Calculated properties

* the reaction Si2H6* + F* → SiH3SiH2* + HF* on Mo(321) precovered with 10.8 F per nm², 1.11 nm² cell: harmonic transition-state theory on r²SCAN+rVV10//rev-vdW-DF2 (remark: the same calculation in rev-vdW-DF2 missed its lab check on clean surfaces' barriers; an adsorbed state may be short-lived; the barrier may be far too high, as the path may not begin at the reactant's lowest pose) log10 of the backward rate constant in s⁻¹ (300 °C, per site at unit coverages) -0.6